We ran LAK on r2SCAN geometries on an O atom (bonded to 1 In, 2 Ga and 1 Zn; 2.85 Å from the defect) at an O vacancy holding two H (charge +2; as one H on metal and a hydroxyl; the missing O was bonded to 1 In, 1 Ga and 1 Zn; nearest metals Zn at 1.9 Å, Ga at 2.0 Å, In at 2.5 Å, Ga at 2.7 Å and Ga at 3.1 Å) in glassy InGaZnO4 (remark: such values missed their lab check; a learned potential made the glass) and found that its ¹⁷O quadrupolar coupling constant C_Q is 3.30 MHz.